Simulation summary

The (11-20) surface of Ba2SnTe3 [P-3m1] (4.8 Å film) was studied in r2SCAN, where its ionisation energy equals 4.2 eV.

Within r2SCAN+rVV10, the (110) facet of NaCuC2 [P4/mmm, tetragonal] (10.5 Å film) is found to have an ionisation energy of 5.3 eV.

Within HISS+SOC, the (11-20) facet of MgCd2SSe2 [P3m1, trigonal] (3.9 Å film) is found to have an ionisation energy of 6.8 eV.

Within HSE06, the (010) facet of BiSO3F [P21/m, monoclinic] (10.6 Å film) is found to have an ionisation energy of 7.1 eV.